When the gas-phase reaction AlMe2(SMe) → AlMe2 + SMe is calculated with PBE0-D3(BJ), the reactant Al-S distance to the leaving group is 2.186 Å, the sum of Wiberg-Mayer bond orders to the leaving ligand is 1.07, the relaxed force constant of the breaking bond is 214 N/m, the q<sub>Bader</sub>(leaving ligand) in the reactant is -0.78 e and the D<sub>e</sub> (frozen fragment geometries) is 387 kJ mol⁻¹.